Within r2SCAN, InAu4Ca in No. 63 is found to have an average Bader charge of Ca of 1.46 e, an average Bader charge of Au of -0.54 e and an average Bader charge of In of 0.71 e.
Al9Ga2La3 in No. 71 was studied in r2SCAN, where its average Bader charge of La equals 1.25 e, its average Bader charge of Ga equals -1.07 e and its average Bader charge of Al equals -0.18 e.
BaHfP2O8 in No. 147 was studied in r2SCAN, where its average Bader charge of Ba equals 1.72 e, its average Bader charge of Hf equals 2.84 e, its average Bader charge of P equals 3.90 e and its average Bader charge of O equals -1.54 e.
RhLaP in No. 198 was studied in r2SCAN, where its average Bader charge of La equals 1.54 e, its average Bader charge of Rh equals -0.73 e and its average Bader charge of P equals -0.81 e.
Within r2SCAN+rVV10, HfPu2Tl2Se6 in No. 12 is found to have an average Bader charge of Tl of 0.59 e, an average Bader charge of Pu of 1.71 e, an average Bader charge of Hf of 2.10 e and an average Bader charge of Se of -1.12 e.
Within r2SCAN, Pt3Zn10 in Cm is found to have an average Bader charge of Pt of -1.09 e and an average Bader charge of Zn of 0.33 e.
Within r2SCAN, In3V4Ti2C3 in No. 15 is found to have an average Bader charge of Ti of 1.47 e, an average Bader charge of V of 1.19 e, an average Bader charge of In of -0.63 e and an average Bader charge of C of -1.94 e.
Within r2SCAN, Ni14FeSi in No. 123 is found to have an average Bader charge of Fe of 0.53 e, an average Bader charge of Ni of -0.07 e and an average Bader charge of Si of 0.40 e.